Simulation summary

hexagonal GeSb₄Te₇ [P3̄m1]; optB86b-vdW; density: 6.38 g/cm3; energy relative to the most stable decomposition products: 0 meV/atom [experiment: density = 6.503 g/cm³ (trigonal, calculated from lattice parameters)]
CaAl₂O₄ [Cmcm], (130) slab; r²SCAN; IP: 5.18 eV